{"formula": "hexagonal zinc telluride", "sg": "P63mc, No. 186", "case": "Sb(Te) center, Wyckoff site 2b, x = 1/3, y = 2/3, z = 0.47", "xc": "r2SCAN+rVV10 with HSE06 band edges", "no. of unpaired electrons for defect charge 0": 1, "no. of unpaired electrons for defect charge -1": 0.00}
{"formula": "triclinic TiZrCa2Si2O10", "sg": "P-1, No. 2", "case": "P(Si) center", "xc": "r2SCAN with HSE06 band edges", "remark": "further charges may be stable", "no. of unpaired electrons for defect charge +1": 0.00, "no. of unpaired electrons for defect charge 0": 1}
{"formula": "tetragonal K3SeO4F", "sg": "I4/mcm, No. 140", "case": "Ba(K) center, 4a (0, 0, 0.25)", "xc": "r2SCAN with HSE06 band edges", "remark": "further charges may be stable", "no. of unpaired electrons for defect charge +1": 0.00, "no. of unpaired electrons for defect charge 0": 1}
{"formula": "trigonal PbAs2O6", "sg": "P-31m, No. 162", "case": "N(O) center", "xc": "r2SCAN with HSE06 band edges", "no. of unpaired electrons for defect charge +1": 2, "no. of unpaired electrons for defect charge 0": 1, "no. of unpaired electrons for defect charge -1": 0.00}
{"formula": "orthorhombic NbCuS3", "sg": "Pnma, No. 62", "case": "Eu(Cu) center", "xc": "r2SCAN with HSE06 band edges", "remark": "further charges may be stable", "no. of unpaired electrons for defect charge +1": 7}
{"formula": "gallium nitride", "case": "Ru(Ga) center", "xc": "r2SCAN with HSE06 band edges", "remark": "further charges may be stable", "no. of unpaired electrons for defect charge +3": 2, "no. of unpaired electrons for defect charge +2": 1, "no. of unpaired electrons for defect charge +1": 0.00, "no. of unpaired electrons for defect charge 0": 1}
{"formula": "Y4Ga2O9", "sg": "P21/c", "case": "Si on Ga's site, site 4e at 0.45 0.17 0.12", "xc": "r2SCAN with HSE06 band edges", "no. of unpaired electrons for defect charge +1": 0.00, "no. of unpaired electrons for defect charge 0": 1}
{"formula": "tetragonal Sr3GeO5", "sg": "P4/ncc, No. 130", "case": "V(Sr) center, Wyckoff position 8f (0.06, 0.94, 0.25)", "xc": "r2SCAN with HSE06 band edges", "no. of unpaired electrons for defect charge 0": 0.00, "no. of unpaired electrons for defect charge -1": 1, "no. of unpaired electrons for defect charge -2": 0.00}
{"formula": "cubic yttrium gallium garnet", "sg": "Ia-3d, No. 230", "case": "V(Y) center", "xc": "r2SCAN with HSE06 band edges", "remark": "further charges may be stable", "no. of unpaired electrons for defect charge -2": 1, "no. of unpaired electrons for defect charge -3": 0.00}
{"formula": "cubic Zn3CdS4", "sg": "P-43m, No. 215", "case": "S(Cd) center", "xc": "r2SCAN with HSE06 band edges", "no. of unpaired electrons for defect charge +2": 0.00, "no. of unpaired electrons for defect charge +1": 1, "no. of unpaired electrons for defect charge 0": 0.00, "no. of unpaired electrons for defect charge -1": 1, "no. of unpaired electrons for defect charge -2": 0.00}
{"formula": "orthorhombic Mg2OSe", "sg": "Pmmn, No. 59", "case": "O(Se) center", "xc": "r2SCAN with HSE06 band edges", "no. of unpaired electrons for defect charge +1": 1, "no. of unpaired electrons for defect charge 0": 0.00}
{"formula": "rhombohedral iridium trifluoride", "sg": "R-3c, No. 167", "case": "Ir(i) center", "xc": "r2SCAN with HSE06 band edges", "no. of unpaired electrons for defect charge +1": 2, "no. of unpaired electrons for defect charge 0": 1, "no. of unpaired electrons for defect charge -1": 2}
{"formula": "orthorhombic strontium indium sulfide", "sg": "Fddd, No. 70", "case": "Li(Sr) center, 8b (0.12, 0.12, 0.62)", "xc": "r2SCAN+rVV10 with HSE06 band edges", "remark": "further charges may be stable", "no. of unpaired electrons for defect charge 0": 1, "no. of unpaired electrons for defect charge -1": 0.00}
{"formula": "ε-bismuth oxide", "case": "Fe(Bi) center", "xc": "r2SCAN with HSE06 band edges", "no. of unpaired electrons for defect charge +2": 3, "no. of unpaired electrons for defect charge +1": 4, "no. of unpaired electrons for defect charge 0": 5, "no. of unpaired electrons for defect charge -1": 4}
{"formula": "tetragonal ScBa2O3F", "sg": "I4mm, No. 107", "case": "Sc(Ba) center, 2a (0, 0, 0.28)", "xc": "r2SCAN with HSE06 band edges", "no. of unpaired electrons for defect charge +1": 0.00, "no. of unpaired electrons for defect charge 0": 1}
{"formula": "monoclinic Ba2GeTe2Se2", "sg": "P21/m, No. 11", "case": "Fe(Ge) center", "xc": "r2SCAN+rVV10 with HSE06 band edges", "no. of unpaired electrons for defect charge 0": 4, "no. of unpaired electrons for defect charge -1": 5}
{"formula": "monoclinic Al2Ca3P4", "sg": "C2/c, No. 15", "case": "C(P) center, Wyckoff position 8f (0.16, 0.09, 0.94)", "xc": "r2SCAN with HSE06 band edges", "no. of unpaired electrons for defect charge 0": 1, "no. of unpaired electrons for defect charge -1": 0.00}
{"formula": "Pb6B10O21", "sg": "P-1", "case": "interstitial Pb", "xc": "r2SCAN with HSE06 band edges", "no. of unpaired electrons for defect charge +2": 0.00, "no. of unpaired electrons for defect charge +1": 1, "no. of unpaired electrons for defect charge 0": 0.00, "no. of unpaired electrons for defect charge -1": 1, "no. of unpaired electrons for defect charge -2": 0.00}
{"formula": "Li3BO3", "sg": "P21/c", "case": "interstitial B", "xc": "r2SCAN with HSE06 band edges", "no. of unpaired electrons for defect charge +3": 0.00, "no. of unpaired electrons for defect charge +2": 1, "no. of unpaired electrons for defect charge +1": 0.00, "no. of unpaired electrons for defect charge 0": 1, "no. of unpaired electrons for defect charge -1": 0.00, "no. of unpaired electrons for defect charge -2": 1}
{"formula": "rhombohedral Au3SbS3", "sg": "R3c, No. 161", "case": "P(S) center", "xc": "r2SCAN with HSE06 band edges", "no. of unpaired electrons for defect charge +1": 0.00, "no. of unpaired electrons for defect charge 0": 1, "no. of unpaired electrons for defect charge -1": 0.00}
{"formula": "m-hafnium oxide", "case": "Sr(Hf) center", "xc": "r2SCAN with HSE06 band edges", "remark": "further charges may be stable", "no. of unpaired electrons for defect charge +2": 0.00, "no. of unpaired electrons for defect charge 0": 0.00, "no. of unpaired electrons for defect charge -1": 1, "no. of unpaired electrons for defect charge -2": 0.00}
{"formula": "monoclinic lithium azide", "sg": "C2/m, No. 12", "case": "H(i) center", "xc": "r2SCAN with HSE06 band edges", "no. of unpaired electrons for defect charge +1": 0.00, "no. of unpaired electrons for defect charge 0": 1, "no. of unpaired electrons for defect charge -1": 0.00}
{"formula": "Li4InAsO6", "sg": "C2", "case": "N on O's site, site 4c at 0.22 0.3 0.73", "xc": "r2SCAN with HSE06 band edges", "no. of unpaired electrons for defect charge +1": 2, "no. of unpaired electrons for defect charge 0": 1, "no. of unpaired electrons for defect charge -1": 0.00}
{"formula": "rhombohedral indium gallium zinc oxide", "sg": "R3m, No. 160", "case": "Li(In) center", "xc": "r2SCAN with HSE06 band edges", "no. of unpaired electrons for defect charge +1": 1, "no. of unpaired electrons for defect charge 0": 0.00, "no. of unpaired electrons for defect charge -1": 1, "no. of unpaired electrons for defect charge -2": 0.00}